Compound, Space group, Case, Method, Remark, Result
W (tungsten), Im-3m, "Re randomly substituted for W, c = 6.0/100 per lattice site", LDA on PBEsol geometries, -, DOS at E_F 0.58 states/(eV atom)
reaction Cu(dmap)2(g) + 2 [Al(CH3)2Cl]2(g) → Cu(s) + 2 Al(dmap)(CH3)2(g) + 2 Al(CH3)Cl2(g) + 2 CH3(g), -, dmap: 1-dimethylamino-2-propoxide, ωB97M-V with measured sublimation enthalpies, this method missed its lab check, reaction enthalpy ΔH at T = 298 K 1.70 eV
"hydroxylated α-Al2O3(1-102), with 4.1 terminal OH and 4.1 bridging OH per nm², after adsorbing 1.6 HF per nm²", -, 1.22 nm² supercell, r2SCAN+rVV10, the starting surface has a lower form, "N_broken (back bonds, per cell) 0"
m-hafnium oxide, -, "N dopant on an O site neighboring an O monovacancy, first O site 3-coordinate by Hf, mean 2.08 Å, second O site 3-coordinate by Hf, mean 2.08 Å, spin-only moments 1 μB (charge +2) and 0 μB (charge +1), charge +1 in a higher-lying local minimum", HSE06, one charge is never the lowest (negative U); such values missed their lab check, "structural relaxation energy of the q = +2 state from the atomic positions of the q = +1 state 1.18 eV; dimensionless Huang–Rhys coupling constant S for the defect relaxing in charge state +2 from its charge +1 geometry 36; effective phonon energy at charge +2, +2/+1 configuration coordinate 28 meV; structural relaxation energy of the q = +1 state from the atomic positions of the q = +2 state 1.21 eV; dimensionless Huang–Rhys coupling constant S for the defect relaxing in charge state +1 from its charge +2 geometry 34; effective phonon energy at charge +1, +2/+1 configuration coordinate 30 meV"
amorphous oxide with a metal composition of In:Ga:Zn = 3:1:1, -, "In atom (neighbours O at 2.10, 2.11, 2.20 and 2.21 Å; H at 1.82 Å; nearest metal In at 3.24 Å; 1.82 Å from the defect) at an O vacancy with one H 3.9 Å away (charge +1; as H on metal; the missing O was bonded to 1 In and 3 Zn; the metals nearest to the vacant site are Zn at 2.0 Å, Zn at 2.1 Å, Zn at 2.4 Å, In at 2.5 Å and In at 3.0 Å)", r2SCAN, "such values missed their lab check, which had only other elements; a learned potential made the glass", nuclear quadrupole interaction constant C_Q(¹¹⁵In) -118 MHz; quadrupolar asymmetry parameter η_Q 0.70
the reaction (CH3)2NNH2* + O* → CH3N(CH2)NH2* + OH* on Mo(110) precovered with 10.7 O per nm², -, 1.12 nm² cell, RPBE//rev-vdW-DF2, "the layer rearranges into a higher form than its reference, and a lower one may exist; the layer has a lower arrangement that the search missed", E_a relative to separately adsorbed reactants 2.47 eV
beta-Ga2O3, C2/m, "Na on Ga's site, on the Ga site with 6 O neighbours at a mean 2.00 Å, net spin 1 μB at charge -1 and 0 μB at charge -2", HSE06, such energies were too low in their lab check, classical (Franck-Condon) emission energy for radiative electron capture at charge -1 1.48 eV; Franck-Condon photoionization energy for electron release from charge -2 3.71 eV
"Ge-H cleavage, GeH₂(SiH₃)-H cluster for SiGe, HF₂⁻ with NH₄⁺, aqueous", -, "explicit solvation by 3 extra waters, 1 molar etchant in preassociated form, direct channel, not via an adduct", ωB97M-V/SMD//B3LYP-D4, this method missed its lab check, "reactant complex (RC) electronic energy relative to infinitely separated reactants -21.3 kJ mol⁻¹; electronic energy of the transition state relative to the separated reactants (Ge-F forms, Ge-H breaks and H transfer) 82.6 kJ/mol; relative electronic energy of the product complex (separated reactants set to zero) -14.7 kJ mol⁻¹"